Relaxed structures from a DFT study of the ligand transfer F* + GaCl3 → Cl* + GaFCl2, which hands Cl to a top Al atom (originally bonded to 5 F) on α-AlF3(01-12) at its fivefold site

They can include metastable forms and reference structures, such as a clean host or a free molecule. Learned potentials proposed many of the starting structures, and made any amorphous part.

A slab (Al48Cl3F144Ga), relaxed in r2SCAN+rVV10 with the first 56 atoms held:
196
Lattice="13.872 0 0 0.5614 13.8607 0 0 0 27.5" pbc="T T F"
F 6.68 0.451 6
F 13.616 0.451 6.001
F 3.353 3.916 6
F 10.285 3.914 6.001
F 6.958 7.379 6.001
F 13.898 7.383 6
F 3.633 10.847 6
F 10.57 10.849 6
F 1.965 0.369 7.363
F 8.901 0.369 7.363
F 3.991 1.794 7.396
F 10.927 1.794 7.397
F 5.574 3.834 7.363
F 12.509 3.834 7.362
F 0.663 5.26 7.395
F 7.6 5.259 7.396
F 2.246 7.3 7.363
F 9.181 7.299 7.362
F 4.272 8.725 7.396
F 11.207 8.725 7.395
F 5.854 10.765 7.363
F 12.791 10.765 7.363
F 0.944 12.19 7.396
F 7.88 12.19 7.396
Al 0.153 0.141 7.579
Al 7.089 0.141 7.579
Al 3.762 3.606 7.579
Al 10.697 3.606 7.58
Al 0.434 7.072 7.579
Al 7.37 7.071 7.579
Al 4.042 10.536 7.579
Al 10.978 10.537 7.579
Al 3.605 0.18 7.966
Al 10.541 0.18 7.967
Al 0.277 3.646 7.966
Al 7.214 3.645 7.967
Al 3.886 7.111 7.966
Al 10.822 7.111 7.965
Al 0.559 10.576 7.966
Al 7.494 10.576 7.966
F 6.93 1.913 8.076
F 13.866 1.913 8.076
F 2.002 3.298 8.083
F 8.938 3.297 8.086
F 3.603 5.378 8.076
F 10.539 5.378 8.075
F 5.611 6.763 8.085
F 12.546 6.763 8.082
F 7.211 8.843 8.075
F 14.147 8.843 8.077
F 2.283 10.227 8.084
F 9.219 10.228 8.083
F 3.883 12.308 8.076
F 10.819 12.308 8.077
F 5.891 13.693 8.084
F 12.827 13.693 8.084
F 4.136 3.339 9.426
F 11.073 3.351 9.416
F 0.809 6.789 9.418
F 7.746 6.807 9.425
F 4.433 10.267 9.419
F 8.005 13.742 9.42
F 11.341 10.295 9.46
F 1.061 13.747 9.459
F 3.325 0.599 9.622
F 10.257 0.601 9.607
F 6.89 4.074 9.612
F 13.829 4.057 9.616
F 3.572 7.531 9.617
F 10.511 7.518 9.62
F 7.207 11.003 9.62
F 14.116 11.011 9.605
F 0.959 8.925 10.836
F 5.465 0.619 10.938
F 0.66 2.002 10.907
F 7.595 2.025 10.884
F 2.119 4.054 10.871
F 9.052 4.089 10.875
F 4.266 5.477 10.892
F 11.206 5.474 10.909
F 5.734 7.531 10.882
F 12.671 7.513 10.884
F 7.893 8.948 10.881
F 2.428 10.986 10.851
F 9.365 11.004 10.949
F 4.595 12.407 10.891
F 12.395 0.589 11.01
F 11.507 12.411 10.972
Al 7.205 0.278 11.143
Al 3.867 3.735 11.144
Al 10.803 3.745 11.132
Al 0.551 7.195 11.133
Al 7.488 7.213 11.142
Al 4.177 10.67 11.135
Al 0.294 0.259 11.219
Al 11.116 10.66 11.22
Al 10.654 0.291 11.326
Al 0.405 3.73 11.35
Al 7.338 3.756 11.345
Al 0.713 10.654 11.309
Al 3.752 0.272 11.373
Al 4.021 7.207 11.353
Al 10.957 7.203 11.364
Al 7.643 10.679 11.358
F 9.469 13.792 11.532
F 3.484 2.037 11.623
F 10.383 2.06 11.55
F 5.586 3.424 11.613
F 12.517 3.413 11.606
F 7.085 5.517 11.614
F 14.034 5.499 11.61
F 2.267 6.883 11.614
F 9.2 6.879 11.619
F 10.709 8.949 11.625
F 3.777 8.972 11.616
F 5.888 10.338 11.607
F 12.85 10.311 11.599
F 7.365 12.443 11.622
F 14.335 12.401 11.634
F 2.586 13.767 11.589
F 7.028 0.747 12.912
F 10.481 4.132 12.897
F 3.544 4.192 12.883
F 7.18 7.684 12.881
F 14.116 7.668 12.874
F 3.864 11.135 12.875
F 0.147 0.692 12.959
F 1.155 10.293 13.004
F 10.892 11.025 12.978
F 4.13 0.017 13.104
F 10.794 0.189 13.075
F 0.798 3.477 13.063
F 7.727 3.494 13.065
F 4.408 6.929 13.074
F 11.34 6.906 13.086
F 8.017 10.395 13.071
F 1.302 12.441 14.291
F 5.688 4.134 14.381
F 12.616 4.075 14.358
F 0.923 5.59 14.405
F 7.857 5.625 14.412
F 2.392 7.555 14.415
F 9.332 7.567 14.44
F 11.542 9.023 14.43
F 4.577 9.066 14.397
F 6.033 11.043 14.405
F 13.034 11.045 14.375
F 8.208 12.562 14.371
F 2.153 0.62 14.548
F 4.264 2.145 14.477
Al 3.947 3.877 14.536
Al 0.651 7.324 14.52
Al 7.586 7.366 14.533
Al 4.301 10.803 14.515
Al 7.307 0.416 14.586
Al 10.885 3.893 14.557
Al 0.414 0.324 14.726
F 11.141 2.133 14.726
Al 11.274 10.753 14.732
F 13.087 13.802 14.691
Al 0.908 10.747 14.756
Al 10.82 0.347 14.874
F 9.038 0.686 14.927
Al 0.511 3.825 14.889
Al 7.434 3.891 14.893
Al 4.161 7.323 14.91
Al 11.104 7.326 14.93
Al 7.806 10.804 14.895
F 10.956 12.496 14.945
Al 3.889 0.384 14.973
F 5.695 0.051 15.109
F 0.161 2.057 15.084
F 7.101 2.095 15.092
F 2.319 3.547 15.109
F 9.239 3.584 15.105
F 3.83 5.526 15.146
F 5.958 7.021 15.106
F 12.91 7.005 15.123
F 0.543 8.995 15.127
F 7.446 9.005 15.147
F 2.667 10.435 15.081
F 9.56 10.431 15.075
F 10.785 5.524 15.161
F 4.149 12.426 15.163
F 0.691 11.227 16.435
F 0.173 4.27 16.458
F 7.141 4.285 16.481
F 10.803 7.716 16.518
F 3.859 7.771 16.482
F 7.513 11.283 16.463
F 0.831 13.716 16.457
F 3.713 0.775 16.577
Cl 11.829 10.806 17.027
Cl 11.205 0.359 17.144
Ga 13.415 12.509 17.353
Cl 13.998 12.508 19.367

A slab (Al48Cl3F144Ga), relaxed in r2SCAN+rVV10 with the first 56 atoms held:
196
Lattice="13.872 0 0 0.5614 13.8607 0 0 0 27.5" pbc="T T F"
F 6.68 0.451 6
F 13.616 0.451 6.001
F 3.353 3.916 6
F 10.285 3.914 6.001
F 6.958 7.379 6.001
F 13.898 7.383 6
F 3.633 10.847 6
F 10.57 10.849 6
F 1.965 0.369 7.363
F 8.901 0.369 7.363
F 3.991 1.794 7.396
F 10.927 1.794 7.397
F 5.574 3.834 7.363
F 12.509 3.834 7.362
F 0.663 5.26 7.395
F 7.6 5.259 7.396
F 2.246 7.3 7.363
F 9.181 7.299 7.362
F 4.272 8.725 7.396
F 11.207 8.725 7.395
F 5.854 10.765 7.363
F 12.791 10.765 7.363
F 0.944 12.19 7.396
F 7.88 12.19 7.396
Al 0.153 0.141 7.579
Al 7.089 0.141 7.579
Al 3.762 3.606 7.579
Al 10.697 3.606 7.58
Al 0.434 7.072 7.579
Al 7.37 7.071 7.579
Al 4.042 10.536 7.579
Al 10.978 10.537 7.579
Al 3.605 0.18 7.966
Al 10.541 0.18 7.967
Al 0.277 3.646 7.966
Al 7.214 3.645 7.967
Al 3.886 7.111 7.966
Al 10.822 7.111 7.965
Al 0.559 10.576 7.966
Al 7.494 10.576 7.966
F 6.93 1.913 8.076
F 13.866 1.913 8.076
F 2.002 3.298 8.083
F 8.938 3.297 8.086
F 3.603 5.378 8.076
F 10.539 5.378 8.075
F 5.611 6.763 8.085
F 12.546 6.763 8.082
F 7.211 8.843 8.075
F 14.147 8.843 8.077
F 2.283 10.227 8.084
F 9.219 10.228 8.083
F 3.883 12.308 8.076
F 10.819 12.308 8.077
F 5.891 13.693 8.084
F 12.827 13.693 8.084
F 4.134 3.34 9.423
F 11.079 3.334 9.42
F 0.819 6.804 9.419
F 4.418 10.273 9.426
F 11.36 10.266 9.422
F 1.092 13.736 9.424
F 8.028 13.731 9.419
F 7.734 6.826 9.46
F 3.289 0.603 9.615
F 10.229 0.602 9.616
F 6.9 4.066 9.614
F 13.837 4.07 9.615
F 3.591 7.535 9.62
F 10.503 7.548 9.604
F 7.184 10.982 9.619
F 14.116 11 9.615
F 12.682 7.535 10.846
F 5.453 0.6 10.877
F 12.391 0.596 10.878
F 0.666 2.019 10.886
F 7.603 2.008 10.866
F 2.125 4.065 10.883
F 9.07 4.055 10.873
F 4.274 5.482 10.885
F 11.227 5.478 10.86
F 5.747 7.532 10.944
F 0.948 8.95 10.887
F 7.889 8.94 10.94
F 2.407 10.998 10.878
F 9.349 10.988 10.874
F 4.552 12.413 10.886
F 11.491 12.407 10.886
Al 0.272 0.279 11.14
Al 7.206 0.275 11.136
Al 3.881 3.743 11.141
Al 10.817 3.739 11.134
Al 0.557 7.209 11.134
Al 4.16 10.673 11.144
Al 11.096 10.668 11.135
Al 7.499 7.199 11.222
Al 7.352 3.735 11.347
Al 10.969 7.208 11.313
Al 3.742 0.282 11.352
Al 10.677 0.277 11.35
Al 0.414 3.748 11.353
Al 4.028 7.212 11.361
Al 0.697 10.68 11.35
Al 7.631 10.673 11.358
F 3.487 2.044 11.613
F 10.432 2.041 11.614
F 5.595 3.412 11.605
F 12.533 3.42 11.611
F 7.107 5.486 11.623
F 14.032 5.513 11.613
F 2.266 6.889 11.607
F 9.24 6.863 11.612
F 3.765 8.978 11.615
F 10.723 8.967 11.615
F 5.875 10.358 11.619
F 12.815 10.352 11.612
F 7.379 12.441 11.6
F 14.316 12.441 11.617
F 2.548 13.818 11.613
F 9.486 13.814 11.609
F 6.899 0.734 12.874
F 13.835 0.747 12.877
F 3.565 4.203 12.875
F 10.523 4.217 12.87
F 14.105 7.67 12.878
F 3.84 11.14 12.88
F 10.786 11.114 12.881
F 11.436 6.949 13.024
F 7.257 7.608 12.97
F 4.129 0.011 13.072
F 7.746 3.417 13.053
F 0.783 3.482 13.08
F 4.378 6.936 13.077
F 1.082 10.409 13.073
F 8.038 10.456 13.071
F 11.63 13.851 13.066
F 11.202 2.133 14.343
F 7.9 5.555 14.317
F 9.414 7.608 14.324
F 2.114 0.641 14.415
F 9.061 0.641 14.39
F 4.258 2.145 14.418
F 5.722 4.093 14.388
F 0.904 5.615 14.424
F 2.389 7.562 14.429
F 4.531 9.085 14.423
F 12.933 11.038 14.398
F 5.994 11.06 14.412
F 1.212 12.545 14.421
F 8.163 12.553 14.436
Al 0.375 0.423 14.525
Al 7.309 0.424 14.528
Al 3.983 3.883 14.524
Al 10.909 3.867 14.522
F 12.648 4.094 14.466
Al 0.657 7.352 14.525
F 11.497 9.079 14.525
Al 4.256 10.817 14.529
Al 11.194 10.836 14.532
Al 7.652 7.293 14.716
Al 11.112 7.314 14.788
Al 3.88 0.401 14.916
Al 10.813 0.418 14.905
Al 0.553 3.861 14.93
Al 7.489 3.872 14.882
Al 4.174 7.325 14.918
Al 0.829 10.801 14.91
Al 7.755 10.799 14.908
F 5.678 0.098 15.097
F 12.61 0.096 15.082
F 0.242 2.062 15.144
F 7.19 2.064 15.129
F 2.348 3.556 15.09
F 9.296 3.55 15.09
F 3.843 5.518 15.139
F 10.78 5.554 15.064
F 5.933 7.002 15.065
F 12.88 7.044 15.123
F 0.514 8.996 15.127
F 7.456 9.036 15.062
F 2.622 10.5 15.107
F 9.581 10.5 15.118
F 4.121 12.464 15.133
F 11.072 12.48 15.135
F 8.136 6.989 16.42
F 3.581 0.818 16.496
F 0.276 4.288 16.512
F 7.182 4.281 16.464
F 10.766 7.633 16.496
F 3.857 7.744 16.496
F 0.494 11.209 16.487
F 7.48 11.214 16.495
Cl 10.468 1.002 16.937
Ga 9.457 6.964 17.753
Cl 10.062 4.998 18.153
Cl 9.069 8.56 19.038
